Calculated properties

Within r2SCAN + T-matrix and Boltzmann transport, a vanadium-for-Zn substitution in ZnInGaO4 [R3m] (ordered model, charge +1, 2 unpaired electrons, no free-carrier scattering, 1e20 defects/cm³) (remark: this method missed its lab check on dopants that give free carriers; leaves out scattering by the defect's spin or reorientation; the real, disordered material conducts heat much less well) is found to have a mean phonon-defect scattering rate from the mass change alone (0.5 THz) of 0.00026 ns⁻¹, a mean phonon-defect scattering rate from the mass change alone (1 THz) of 0.0045 ns⁻¹, a mean phonon-defect scattering rate from the mass change alone (1.5 THz) of 0.027 ns⁻¹, a mean phonon-defect scattering rate from the mass change alone (2 THz) of 0.10 ns⁻¹, a mean phonon-defect scattering rate from the mass change alone (3 THz) of 1.3 ns⁻¹ and a mean phonon-defect scattering rate from the mass change alone (4 THz) of 4.6 ns⁻¹.